When Al on C's site next to B on C's site in C (space group Fd-3m) (charge +1, nearly C3v symmetry) is calculated with HSE06 at r²SCAN's lattice, the mean distance from B to 3 C neighbours (for the defect's B) is 1.523 Å.

We ran r2SCAN on a B-for-Si substitution adjacent to a B-for-C substitution in 3C-SiC (3C polytype, defect charge -1, C_3v-symmetric configuration) and found that its mean distance from B to 3 C neighbours (for the defect's B nearest to C) is 1.701 Å, its mean distance from B to 3 Si neighbours (for the defect's B nearest to Si) is 1.930 Å and its net spin moment is 1 μB.